Q: What does r2SCAN give for V3Sb4 [C2/m]?
A: The average volume per atom is 21.3 Å³ per atom.

Task: estimate the rev-vdW-DF2 result for MgBi$_2$Te$_4$ [R$\bar{3}$m].
Answer: average volume per atom 32.5 Å³ per atom

Q: What does r²SCAN+rVV10 give for Bi$_2$Zr$_3$Te [Cmcm]?
A: The average volume per atom is 24.4 Å³ per atom.

Q: What does r2SCAN give for Ba$_3$P$_2$O$_6$ [R$\bar{3}$m] (without spin polarization)?
A: The average volume per atom is 18.9 Å³ per atom.